Calculated properties

Compound; Symmetry; Case; Functional; Result
AgInTe2; I-42d; interstitial Te, in the growth that favours it most; r2SCAN+rVV10 with HSE06 band edges; "defect formation energy of the +2 charge state for EF at the valence band edge 1.56 eV; defect formation energy of the +1 charge state for EF at the valence band edge 1.42 eV; defect formation energy of the 0 charge state for EF at the valence band edge 1.62 eV; defect formation energy of the -1 charge state for EF at the valence band edge 3.06 eV; defect formation energy of the -2 charge state for EF at the valence band edge 4.27 eV"
rhombohedral Ba3O9Sc4; R-3m, No. 166; zirconium-for-scandium substitution (ZrSc), site 6c at 0 0 0.16; DD-RSH-CAM; "(+/0) donor level above the valence band 5.23 eV; donor ionization energy (+/0) 0.87 eV; acceptor ionization energy (0/-) 5.52 eV; (0/-) acceptor level below the conduction band 0.58 eV"
Rh0.267Co0.733Al; Pm-3m, No. 221; randomly mixed alloy; r2SCAN; volume 11.9 Å³/atom
W0.75Nb0.25; Im-3m; random alloy; r2SCAN; formation enthalpy -0.05 eV per atom